{"compound": "PtZn2Al4", "space_group": "Cmcm", "method": "r²SCAN", "net spin moment [Bohr magnetons per atom]": 0.00}
{"compound": "Cu16Zn8Sn7GeTe7Se24S", "space_group": "Cm", "method": "HSEsol", "net spin moment [Bohr magnetons per atom]": 0.00}
{"compound": "K2(NO2)(NO3)", "space_group": "P21/m", "method": "r²SCAN", "net spin moment [Bohr magnetons per atom]": 0.00}
{"compound": "RhIrCu2", "space_group": "P4/nmm", "method": "r²SCAN", "net spin moment [Bohr magnetons per atom]": 0.00}
{"compound": "NaSr2Co8Al8", "space_group": "P4/mmm", "method": "r²SCAN", "net spin moment [Bohr magnetons per atom]": 0.00}
{"compound": "Y2SeS2", "space_group": "C2/c", "method": "r2SCAN+rVV10", "net spin moment [Bohr magnetons per atom]": 0.00}
{"compound": "Li8Zn2As2Se3", "space_group": "R-3m", "method": "r2SCAN+rVV10", "net spin moment [Bohr magnetons per atom]": 0.00}
{"compound": "TbErBr3", "space_group": "Pbam", "method": "r2SCAN+rVV10", "remark": "4f moments left out", "net spin moment [Bohr magnetons per atom]": 0.00}
{"compound": "V2SiO4", "space_group": "Imma", "method": "r²SCAN", "net spin moment [Bohr magnetons per atom]": 0.00}
{"compound": "HgZnSi2As4", "space_group": "I-4", "method": "r2SCAN+rVV10", "net spin moment [Bohr magnetons per atom]": 0.00}
{"compound": "Bi3O4Cl", "space_group": "P2/c", "method": "r2SCAN+rVV10", "net spin moment [Bohr magnetons per atom]": 0.00}
{"compound": "Tm6RuTe2", "space_group": "P-62m", "method": "r²SCAN", "remark": "4f moments left out", "net spin moment [Bohr magnetons per atom]": 0.00}
{"compound": "Hf2TaC3", "space_group": "P-3m1", "method": "r²SCAN", "net spin moment [Bohr magnetons per atom]": 0.00}
{"compound": "YZrRe3Os", "space_group": "P-6m2", "method": "r²SCAN", "net spin moment [Bohr magnetons per atom]": 0.00}
{"compound": "Sc8Hf2N9", "space_group": "P-1", "method": "r²SCAN", "net spin moment [Bohr magnetons per atom]": 0.00}
{"compound": "LaCu2In", "space_group": "Fm-3m", "method": "PBEsol", "net spin moment [Bohr magnetons per atom]": 0.00}
{"compound": "NaHf2NS2", "space_group": "P-3m1", "method": "r²SCAN", "net spin moment [Bohr magnetons per atom]": 0.00}
{"compound": "KNb13Bi2", "space_group": "P4/nmm", "method": "r2SCAN+rVV10", "net spin moment [Bohr magnetons per atom]": 0.00}
{"compound": "CsKSi2", "space_group": "C2/c", "method": "r2SCAN+rVV10", "net spin moment [Bohr magnetons per atom]": 0.00}
{"compound": "Ti3Ta2V4C6", "space_group": "C2/m", "method": "r²SCAN", "net spin moment [Bohr magnetons per atom]": 0.00}
{"compound": "LiBTeO5", "space_group": "P21/c", "method": "r²SCAN", "net spin moment [Bohr magnetons per atom]": 0.00}
{"compound": "BaMgPd", "space_group": "P4/nmm", "method": "r²SCAN", "net spin moment [Bohr magnetons per atom]": 0.00}
{"compound": "Os2FeSb", "space_group": "Fm-3m", "method": "r²SCAN", "net spin moment [Bohr magnetons per atom]": 1.12}
{"compound": "Ti3TaO3N", "space_group": "P4mm", "method": "r²SCAN", "net spin moment [Bohr magnetons per atom]": 0.00}
{"compound": "KEuCo4P4", "space_group": "Cmmm", "method": "r²SCAN", "remark": "the magnetic order is undecided", "net spin moment [Bohr magnetons per atom]": 0.84}
{"compound": "Li31ZnO(CN2)15(OH)", "space_group": "Cm", "method": "r2SCAN+rVV10", "net spin moment [Bohr magnetons per atom]": 0.00}
{"compound": "Pd2HfSe2", "space_group": "P-3m1", "method": "r²SCAN", "net spin moment [Bohr magnetons per atom]": 0.00}
{"compound": "CsBa2TcO6", "space_group": "P21/c", "method": "r²SCAN", "net spin moment [Bohr magnetons per atom]": 0.00}
{"compound": "RbLiSc2O4", "space_group": "P63/mmc", "method": "HSE06", "net spin moment [Bohr magnetons per atom]": 0.00}
{"compound": "CaDyCo2Si2", "space_group": "P4/nmm", "method": "r²SCAN", "remark": "4f moments left out", "net spin moment [Bohr magnetons per atom]": 0.00}
{"compound": "Pd8Zr33N30", "space_group": "I4/mmm", "method": "r²SCAN", "net spin moment [Bohr magnetons per atom]": 0.00}
{"compound": "Ba4ZnO", "space_group": "Cmcm", "method": "r²SCAN", "net spin moment [Bohr magnetons per atom]": 0.00}